compound & symmetry & functional & result \\
\hline
NaCr3S5 & C2/m & r2SCAN meta-GGA & electron mass parallel to the a-axis 1.5 m_0; m$_{e}$*[010] 2.0 m_0; electron effective mass perpendicular to the ab plane 8.3 m_0 \\
C$_{15}$H$_{19}$NO$_{5}$ & No. 2 & r2SCAN+rVV10 & conduction-band density-of-states effective mass 8.3 m_0; CB effective density of states at 300 K 6e+20 per cm³; splitting between the lowest and second-lowest conduction bands 0.07 eV; DOS effective mass m*$_{DOS}$ (holes) 23 m_0; effective density of states in the valence band at 300 K 2.8e+21 per cm³; energy separation ΔE to the next valence band 0.00 eV \\
modderite (cobalt monoarsenide) & - & r2SCAN meta-GGA & spectral reflectance R(λ) at 450 nm 40 %; spectral reflectance R(λ) at 550 nm 46 %; spectral reflectance R(λ) at 633 nm 49 %; spectral reflectance R(λ) at 650 nm 50 % \\
Sc$_{2}$NiPtC & No. 123 & r2SCAN meta-GGA & compression modulus 151 GPa \\
CeCr$_{2}$Si$_{2}$C & No. 123 & r2SCAN meta-GGA & Fermi-level density of states 0.75 per eV per atom \\
Mo$_{4}$BeB$_{3}$ & No. 25 & r2SCAN meta-GGA & resistivity × MFP, worst axis 12.4 ×10⁻¹⁶ Ω m² \\
Ti$_{5}$Pd$_{4}$P$_{4}$ & No. 87 & r2SCAN meta-GGA & Fermi-level density of states 0.58 per eV per atom \\
NaTmMgCl6 & P-31c & r2SCAN+rVV10 & energy separation ΔE to the next valence band 0.01 eV \\
ScFeIr & Imma & r2SCAN meta-GGA & mean imaginary part of the interband dielectric function from 800 to 2500 nm 39 \\
Mg$_{5}$Ir$_{2}$ & No. 194 & r2SCAN meta-GGA & absorption cross section per unit volume of a small sphere in water from 400 to 700 nm 18 μm²/μm³; absorption cross section per unit volume of a small sphere in water from 700 to 1350 nm 4.9 μm²/μm³ \\
Ag$_{3}$Au$_{3}$Ga$_{2}$ & No. 63 & r2SCAN meta-GGA & plasma energy 5.57 eV; r.m.s. Fermi speed 8.69 ×10⁵ m/s; ρ$_{0λ}$ product 14.6 ×10⁻¹⁶ Ω m²; min. plasma freq. 4.87 eV; ω$_{p}$,max 6.27 eV; ρ$_{0λ}$ along the best axis 12.0 ×10⁻¹⁶ Ω m² \\
C$_{19}$H$_{15}$BBrNO$_{2}$ & No. 2 & r2SCAN+rVV10 & electron m* at 4° relative to the a axis 2.5 m_0; conduction-band effective mass at 10° from the c axis 30 m_0 \\